orthorhombic NaInSTe in I2$_1$2$_1$2$_1$; PET-OMat-S (machine-learned potential) (remark: doubtful: it relaxed to a cell whose proportions differ from the given one's by over 8%); atomic volume 32.7 Å3/atom
hexagonal Zr$_6$FeTe$_2$ in P$\bar{6}$2m; PBEsol; atomic volume 20.5 Å3/atom